Calculated properties

the reaction Mo(EtCp)2* + O* → Mo(EtCp)* + cyclo[C(CH2CH3)(O)CHCHCHCH]* on Mo(110) | rev-vdW-DF2 (remark: the saddle is only one stage's, and another may be higher; a lower path, on which other bonds change too, may exist; DFT didn't follow the whole path) | transition-state Mo–C bond length for the bond being broken: 2.85 Å | r(C···O) of the newly forming bond in the transition structure: 1.49 Å | absolute value of the transition-state imaginary frequency, frozen slab: 92 cm^-1 | net Bader charge on the adsorbate in the activated complex: -1.59 e | ZPVE correction to the forward barrier height: 0.08 eV